Simulation summary

Calculations on V on Y's site in YBi(PO4)2 (space group I-4m2) (in the growth that favours it most) with r2SCAN with HSE06 band edges (remark: further charges may be stable) yield a formation energy in the +2 charge state with the Fermi level at the valence band maximum of 0.11 eV, a formation energy in the +1 charge state with the Fermi level at the valence band maximum of 0.26 eV, a formation energy in the 0 charge state with the Fermi level at the valence band maximum of 1.54 eV, a formation energy in the -1 charge state with the Fermi level at the valence band maximum of 4.52 eV, a formation energy in the -2 charge state with the Fermi level at the valence band maximum of 10.37 eV and a formation energy in the -3 charge state with the Fermi level at the valence band maximum of 15.69 eV.
With r2SCAN with HSE06 band edges, we obtain for Cl on O's site in Ba4Sb6O19 (space group I23) (site 2a at 0 0 0, in the growth that favours it most) (remark: further charges may be stable) a formation energy in the 0 charge state with the Fermi level at the valence band maximum of 0.73 eV.
Calculations on Cl on O's site in HgCdO2 (space group R-3m) (in equilibrium with the phases into which the crystal would decompose) with r2SCAN with HSE06 band edges yield a formation energy in the +1 charge state with the Fermi level at the valence band maximum of 0.04 eV and a formation energy in the 0 charge state with the Fermi level at the valence band maximum of 1.89 eV.
With r2SCAN with HSE06 band edges, we obtain for sodium incorporated on the barium sublattice in BaPF$_{7}$ (space group No. 2) (in the growth limit that most favours this defect) (remark: further charges may be stable) a formation energy in the 0 charge state with the Fermi level at the valence band maximum of 0.43 eV.
Calculations on Ba on Rb's site in Rb2K2OI2 (space group I4/mmm) (in the growth that favours it most) with r2SCAN+rVV10 with HSE06 band edges (remark: further charges may be stable) yield a formation energy in the +1 charge state with the Fermi level at the valence band maximum of -0.61 eV and a formation energy in the 0 charge state with the Fermi level at the valence band maximum of 1.48 eV.
Calculations on vanadium incorporated on the aluminum sublattice in kyanite (Al$_{2}$SiO$_{5}$) (Wyckoff position 2i (0.45, 0.7, 0.7), at the chemical potential limit that most favours the defect) with r2SCAN with HSE06 band edges yield a formation energy in the +2 charge state with the Fermi level at the valence band maximum of -3.77 eV, a formation energy in the +1 charge state with the Fermi level at the valence band maximum of -2.45 eV, a formation energy in the 0 charge state with the Fermi level at the valence band maximum of 0.27 eV and a formation energy in the -1 charge state with the Fermi level at the valence band maximum of 5.39 eV.
Calculations on an oxygen self-interstitial in orthorhombic Mo$_{3}$Sc$_{2}$O$_{12}$ (in the growth limit that most favours this defect) with r2SCAN with HSE06 band edges yield a formation energy in the +2 charge state with the Fermi level at the valence band maximum of 0.50 eV and a formation energy in the +1 charge state with the Fermi level at the valence band maximum of 1.02 eV.
Calculations on F on O's site in Rb5LiO2Te (space group P4/mmm) (in the growth that favours it most) with r2SCAN+rVV10 with HSE06 band edges (remark: further charges may be stable) yield a formation energy in the +1 charge state with the Fermi level at the valence band maximum of -0.99 eV and a formation energy in the 0 charge state with the Fermi level at the valence band maximum of 0.86 eV.